Compound, Case, Functional, Remark, Isotropic ¹³C hyperfine coupling a [MHz], Axial ¹³C hyperfine coupling b (A∥ = a + 2b) [MHz]
4H-SiC, "arsenic atom occupying a silicon lattice site complexed with an interstitial oxygen atom, 4H polytype, charge 0, spin 1/2, on the quasi-cubic site of Si, about C1 symmetry, nucleus: C with 4 Si at 1.86 to 1.88 Å, 1.86 Å from the atom with the most spin", r2SCAN on HSE06 geometries, "this charge is never the stable one; probably depends on the cell's size; rough, as it's sensitive to the k-mesh; in a test radical the isotropic part was over 25% off the all-electron value", 49.1, 0.25